orthorhombic Li3S4Sb [Pmn21, no. 31] by r²SCAN+rVV10 -> volume per atom 21.5 Å³/atom
tetragonal GeNaPd [P4/nmm, no. 129] by r²SCAN -> volume per atom 20.8 Å³/atom
orthorhombic BaF7MgSc [Amm2, no. 38] by HSE -> calculated energy gap 8.28 eV
orthorhombic Br2Cs3GeI3 [Cmcm, no. 63] by r²SCAN+rVV10 -> volume per atom 45.6 Å³/atom